Computed values

surface obtained by adding 1.7 HBr units per nm² to clean Si(100) with p(2×2) dimer buckling, recoil ejection of Br from the surface, T = 0 K, cell area A = 1.18 nm², E_recoil = 5.03 eV, outward and ⊥ surface, outermost Br bound to 1 surface Si, single trajectory; r2SCAN molecular dynamics; rise of the Br (at 16.19 fs) 0.54 Å; rise of the Br (at 31.59 fs) 1.00 Å; rise of the Br (at 51.39 fs) 1.50 Å; rise of the Br (at 77.79 fs) 2.03 Å; rise of the Br (at 106.39 fs) 2.50 Å; rise of the Br (at 141.59 fs) 3.00 Å